First-principles data

At the r2SCAN meta-GGA level, Ti5Co2 (C2/c) (under uniaxial strain of -2% in the [010] direction) shows a longest center-to-vertex distance in the Co coordination polyhedron of 2.945 angstrom.
At the optB86b-vdW level, FeCoB2 (Amm2) shows a density of states within about 0.2 eV of the Fermi energy of 0.681 states/eV per atom, a Fermi velocity averaged over the Fermi surface of 1.968 10⁵ m/s, a spin polarization near the Fermi level of -27.58 % and a largest single-site spin moment (m_max) of 0.810 μB.
According to PET-OMat-S (machine-learned potential), Mg2Mn2S3Se (R-3m) (remark: not the ground state) has a C44 of 37.88 GPa, a Hill-averaged Poisson ratio of 0.250, a longitudinal sound velocity vl (polycrystalline) of 5.644 km s⁻¹, a S-wave velocity of the polycrystalline material of 3.260 km s⁻¹ and a Debye characteristic temperature from elastic data of 407.9 K.
At the r2SCAN meta-GGA level, Ti3VSi2N2 (P-3m1) shows a density of states within about 0.4 eV of the Fermi energy of 0.459 states/eV per atom.
According to PET-MAD-S 1.6 (machine-learned potential), AuGa (P21/m) (constrained to the AuAl lattice) (remark: doubtful: it relaxed to a cell whose proportions differ from the given one's by over 8%) has a B0 of 101 GPa.
According to DFT (PBEsol), PbSnTeSe (Pmm2) has a cell volume per atom of 30.1 Å³/atom.
According to TASK, NaPbCoH6 (F-43m) (remark: doubtful) has a hole conductivity effective mass (directional harmonic mean) of 3.850 m_e.
According to r2SCAN meta-GGA, MnPt6In (P4/mmm) has a cell volume per atom of 15.6 Å³/atom.
At the HSE06 hybrid DFT level, Y3PdZn2 (P4/mmm) (remark: doubtful: it includes the strain energy of another functional's geometry) shows a formation energy from the elements of -0.62 eV per atom.
At the DFT (PBEsol) level, YSc2In2N5 (I4/mmm) shows a hole conductivity effective mass (directional harmonic mean) of 0.318 m_e.
According to PET-OMAD-S (machine-learned potential), LiIn5S4Se4 (P-42m) (under uniaxial strain of +2% in the [110] direction) has an energy relative to the unstrained structure of 1.773 meV per atom and a uniaxial stress σ (positive in tension) of 1.076 GPa.
At the r²SCAN+D3(BJ) level, BiSnPS6 (R3) (+3% biaxial (0001) strain at constant perpendicular cell length) shows a theoretical Eg (direct) of 1.110 eV.
According to r2SCAN meta-GGA, Ba3P2O2S6 (P-3m1) has an electron effective mass of 0.54 m_e.
At the DFT (PBEsol) level, RaMgPH (P3m1) shows a hole conductivity effective mass (directional harmonic mean) of 0.666 m_e, a G_Hill of 27.20 GPa, an aggregate Young's modulus Y (VRH) of 67.51 GPa, a C11 of 99.47 GPa and a C12 of 41.68 GPa.
According to r2SCAN meta-GGA, Co3Al4 (I4/mmm) (+0.75% isotropic strain within the (001) plane) has a net magnetic moment μ of 0.52 μB per atom.
According to DFT (PBEsol), Ba2CaUO6 (Fm-3m) has a B0 of 106 GPa.
At the SevenNet-l3i5 (machine-learned potential) level, Sr2RhPtSi2 (P-4m2) (remark: doubtful: it relaxed to a cell whose proportions differ from the given one's by over 8%) shows a formation energy from the elements of -0.78 eV per atom.
According to DFT (PBEsol), Ca4TiRuO8 (Cmmm) has a density of states within about 0.4 eV of the Fermi energy of 0.262 states/eV per atom, a spin polarization near the Fermi level of -81.73 % and a largest single-site spin moment (m_max) of 1.325 μB.
At the DFT (PBEsol) level, Co3Pd2Pt3 (P3m1) shows a net magnetic moment μ of 0.93 μB per atom.
At the GW (G₀W₀@r²SCAN) level, BaYNaSe3 (Cmcm) (constrained to the BaYAgSe3 lattice) shows a theoretical Eg (direct) of 2.980 eV.
According to HSE12, BaAg2GeS3Se (P21) (-2% biaxial strain in the (100) plane) has a theoretical Eg (direct) of 1.932 eV.
At the PBEsol+DMFT level, paramontroseite VO2 (Pnma) (+2% axial strain along [001] at fixed cross-section) shows a maximum PM-phase persistent d-shell moment of 0.717 μB, a max. instantaneous d moment of 1.587 μB and a quasiparticle mass enhancement of 2.159.
At the MACE-MPA-0 (machine-learned potential) level, C12H4I4O2S4 (P-1) (remark: doubtful: it includes the strain energy of another functional's geometry) shows a formation energy from the elements of 0.01 eV per atom.
According to r2SCAN meta-GGA, Au7Al (I4/mmm) has a density of states within about 0.2 eV of the Fermi energy of 0.268 states/eV per atom.